{"formula": "Sc₅YN₆", "sg": "P4/mmm", "case": "neutral antisite Y on the Sc sublattice (site 3 of 3), relative to the pure elements, supercell of 48 atoms", "xc": "vdW-DF3-opt1", "remark": "doubtful: it includes the strain energy of another functional's geometry", "defect formation energy [eV]": 0.68}